1. n = 3 Ruddlesden-Popper Ca4Mn3O10: r2SCAN+U volume 10.8 Å³/atom
2. CuAl2 (#62), wavelength: 633, thickness: 10: r²SCAN lowest plasma energy E_p over electric-field directions 6.27 eV, spectral reflectance at 633 nm 75 %, Q_LSP (−ε′/ε″) at 633 nm 0.57, CIELAB lightness 89, a* 0.00, color coordinate b* 1